At the r2SCAN level, B replacing Si at the (114)[1-10] STGB in C11b MoSi₂ (solute at the most compressed Si site of the GB, 1 atom per 0.81 nm²) (remark: not checked against measurements) shows an E_seg vs. substitutional solute in bulk MoSi₂ (E_seg < 0: segregation favored) of -0.86 eV.
According to r2SCAN, Mo substituting for Si at the coincidence interface of tetragonal MoSi2(110) with β-Si3N4(0001) (substituting on the most compressed Si site, one antisite atom per 0.53 nm², matched at 3:1 surface cells, rotated by 29.9°, Si3N4 strained by 3.1% and 2.8%) (remark: not checked against measurements; an idealized interface, with no sites tried inside the Si3N4) has an E_seg vs. substitutional solute in bulk MoSi₂ (E_seg < 0: segregation favored) of -3.35 eV.